Calculated properties

At the ωB97M-V//ωB97X-D3(BJ) level, gaseous TaCl4Br (name: bromotetrachlorotantalum) shows a Br 4p character of the vertically ionized orbital of 70 %, a Cl 3p character of the vertically ionized orbital of 30 % and an RMS radius of the vertically ionized orbital of 2.1 angstrom. At the ωB97M-V//ωB97X-D3(BJ) level, gaseous InClBr2 (name: dibromochloroindium) shows a Br 4p character of the vertically ionized orbital of 96 % and an RMS radius of the vertically ionized orbital of 1.8 angstrom. According to ωB97M-V//ωB97X-D3(BJ), gaseous SiH2ClBr (name: bromochlorosilane) has a Br 4p character of the vertically ionized orbital of 80 %, a H 1s character of the vertically ionized orbital of 16 % and an RMS radius of the vertically ionized orbital of 1.7 angstrom.